Simulation summary

GGA-PBE run on VNbC₂ (space group P4/mmm, No. 123) finished: B_0 = 296 GPa
PET-OMat-S (machine-learned potential) run on In₄AlN₃Sb₂ (space group Cm, No. 8) (remark: doubtful: it relaxed to a cell whose proportions differ from the given one's by over 8%) finished: B_0 = 42 GPa
SevenNet-0 (machine-learned potential) run on NbRuCoAl (space group P4mm, No. 99) (remark: doubtful: it relaxed to a cell whose proportions differ from the given one's by over 8%) finished: B_0 = 212 GPa
Stillinger-Weber (force field) run on ordered ZnS₀.₆Te₀.₄ (space group R3m, No. 160) finished: B_0 = 104 GPa
MACE-MPA-0 (machine-learned potential) run on IrCu₂ (space group I4/mmm, No. 139) finished: B_0 = 173 GPa
LDA run on Bi (space group Im-3m, No. 229) finished: B_0 = 61 GPa [experiment: Bi (I, R-3m): bulk modulus 31.5 GPa]
GGA-PBEsol run on MnCoS (space group F-43m, No. 216) finished: B_0 = 162 GPa
rigid-ion Morse (force field) run on Ti2GeSiO8 (space group C2/m) finished: B_0 = 260 GPa
LDA run on WSSe (space group P-3m1, No. 164) finished: B_0 = 63 GPa
PET-OMat-S (machine-learned potential) run on ordered MnS₀.₅Te₀.₅ (space group Cm, No. 8) finished: B_0 = 36 GPa
SevenNet-0 (machine-learned potential) run on fluorite-type SnO₂ (space group Fm-3m, No. 225), same cell size and shape as ZrO₂ finished: B_0 = 192 GPa [experiment: unstrained SnO2 (rutile, P42/mnm): bulk modulus 218 GPa (K' fixed at 7)]
SevenNet-0 (machine-learned potential) run on PtCoNi2Si8 (space group Cm) finished: B_0 = 154 GPa
MACE-MPA-0 (machine-learned potential) run on HfWSi4 (space group Cmmm) finished: B_0 = 173 GPa
GGA-PBE run on MgSnN₂ (space group P3m1, No. 156) finished: B_0 = 113 GPa
PET-OMat-S (machine-learned potential) run on cubic Laves phase CaPt₂ finished: B_0 = 126 GPa
PW91 run on ScH₂F (space group P4/mmm, No. 123), same cell size and shape as InH₂F finished: B_0 = 46 GPa